Calculated properties

MACE-MPA-0 (machine-learned potential) run on Zr3Cu4Al2 (space group C2/m, No. 12) (remark: without LO-TO splitting) finished: top optical phonon = 294 cm⁻¹
rVV10 run on SnGeIn4Te8 (space group C2/m, No. 12) (remark: without LO-TO splitting) finished: top optical phonon = 142 cm⁻¹
PBEsol run on KAuBr3 (space group C2/m) (remark: without LO-TO splitting) finished: top optical phonon = 239 cm⁻¹
r2SCAN run on Ru5Co3 (space group P3m1, No. 156) (remark: doubtful; without LO-TO splitting) finished: top optical phonon = 261 cm⁻¹
PET-OMat-S+D3(BJ) (machine-learned potential) run on Mg2HgZnSe4 (space group I-42m) (remark: without LO-TO splitting) finished: top optical phonon = 289 cm⁻¹
PBEsol run on Pb4SnSTe4 (space group Cm, No. 8) (remark: without LO-TO splitting) finished: top optical phonon = 181 cm⁻¹
PBEsol run on BaPdInSn2 (space group I4mm, No. 107) (remark: without LO-TO splitting) finished: top optical phonon = 179 cm⁻¹
PBEsol run on CoPt2Cu2 (space group R3m, No. 160) (remark: without LO-TO splitting) finished: top optical phonon = 269 cm⁻¹
PBEsol run on Ba3Lu2O6 (space group I4/mmm, No. 139) (remark: without LO-TO splitting) finished: top optical phonon = 578 cm⁻¹
PET-OMAD-S (machine-learned potential) run on MgHf3N (space group Cmcm, No. 63) (remark: without LO-TO splitting) finished: top optical phonon = 565 cm⁻¹
PBEsol run on Cu4As (space group I4/m, No. 87) (remark: without LO-TO splitting) finished: top optical phonon = 209 cm⁻¹
MACE-MPA-0+D3(BJ) (machine-learned potential) run on GaAl2Te3 (space group C2/m, No. 12) (remark: without LO-TO splitting) finished: top optical phonon = 382 cm⁻¹
SevenNet-0 (machine-learned potential) run on SrY2F8 (space group C2, No. 5) (remark: without LO-TO splitting) finished: top optical phonon = 448 cm⁻¹
rVV10 run on SiSbSe3 (space group R-3) (remark: without LO-TO splitting) finished: top optical phonon = 509 cm⁻¹
SevenNet-0 (machine-learned potential) run on ordered Nb2W0.5Mo2.5 (space group P4/mmm, No. 123) (remark: without LO-TO splitting) finished: top optical phonon = 218 cm⁻¹
PET-OMAD-S (machine-learned potential) run on Rh2Ga5 (space group C2/c, No. 15) (remark: without LO-TO splitting) finished: top optical phonon = 285 cm⁻¹